Simulation summary

(010) CoAgCu3 surface (Imm2), d_slab = 7.3 Å by DFT-PBE → work function 4.40 eV
(11-20) TaInS2 surface (P-6m2), d_slab = 8.2 Å by DFT-PBEsol → work function 4.16 eV
(111) L12 Cu3Au surface, d_slab = 11.0 Å by DFT-r2SCAN → work function 4.87 eV
(010) Ta3CN2 surface (Cm), d_slab = 8.9 Å by DFT-r2SCAN → work function 4.58 eV
(110) D1a WNi4 surface, d_slab = 8.0 Å by DFT-PBE → work function 4.40 eV
C54 TiGe2 (Fddd), (001) surface, 13.2 Å film by DFT-PBE → work function 4.10 eV
(100) VCoNiSi6 surface (I4mm), d_slab = 7.2 Å by DFT (LDA) → work function 4.81 eV
(11-20) TiCu surface (P-6m2), d_slab = 8.1 Å by DFT-PBE → work function 3.18 eV
(100) CuInF4 surface (C2/m), d_slab = 6.9 Å by DFT-PBEsol → work function 5.26 eV
(100) Ni2GeNb surface (Pmmn), d_slab = 8.0 Å by DFT-PBE → work function 4.50 eV
(110) TiTaC surface (Imma), d_slab = 6.5 Å by DFT-PBE → work function 3.95 eV
(11-20) ZrWC2 surface (P-6m2), d_slab = 9.1 Å by optB88-vdW → work function 3.66 eV
AlCu, (110)-oriented film, ca. 14 Å thick, outermost aluminum exchanged for gallium by DFT-PBEsol → work function 4.59 eV
ZrTe2 (P-3m1), nanosheet, 1-layer-thick film by DFT (LDA) → work function 5.10 eV
(100) ordered W0.5Mo0.5Si2 surface (C2/m), d_slab = 11.7 Å by DFT-PBE → work function 4.46 eV
Zr2TiSSe5 (Cm), sheet, 2 layers by PBE+D3(BJ) → work function 5.38 eV
Heusler ScCu2In (Fm-3m), (110) surface, 4.5 Å film by DFT-PBE → work function 4.00 eV
(110) RuGe surface (Pm-3m), d_slab = 8.5 Å by rev-vdW-DF2 → work function 5.13 eV
(001) MnFeAl2Sn2 surface (P-4m2), d_slab = 17.9 Å by DFT-PBE → work function 4.39 eV
(10-11) CoAl surface (R-3m), d_slab = 7.0 Å by DFT-PBE → work function 4.39 eV
InSbTe3 (R3m), nanosheet, thickness of 3 layers by optB88-vdW (remark: doubtful) → work function 4.67 eV
(100) ordered W0.6Mo0.4 surface (C2/m), d_slab = 13.0 Å by DFT-PBE → work function 4.33 eV
(10-10) TiSe surface (P6_3/mmc), d_slab = 5.8 Å by rev-vdW-DF2 → work function 4.09 eV
(010) ordered NiGe0.5Si0.5 surface (Pmc2_1), d_slab = 16.9 Å by DFT-r2SCAN → work function 4.38 eV
(110) NaCl-type ScS surface, d_slab = 7.3 Å by DFT-r2SCAN → work function 3.07 eV
(100) TiW2 surface (Fmmm), d_slab = 6.3 Å by DFT-PBE → work function 3.79 eV
Y, (0001)-oriented film, ca. 11 Å thick, outermost yttrium exchanged for lanthanum by DFT-PBE → work function 2.34 eV
IrCoNiSi6 (P3m1), (11-20) surface, 3.9 Å film by DFT (LDA) → work function 4.83 eV
(010) ordered Ta0.5Nb0.5C surface (C2/m), d_slab = 6.3 Å by DFT-r2SCAN → work function 4.04 eV
MnSb, (11-20)-oriented film, approximately 8 Å thick by DFT-PBEsol → work function 4.35 eV
(110) FeCoNi2 surface (Pmmm), d_slab = 8.0 Å by PW91 → work function 4.88 eV
(001) B1 HfN surface, d_slab = 13.6 Å by r2SCAN+SOC → work function 2.18 eV; vs measured: HfN (Fm-3m): work function 3.7 eV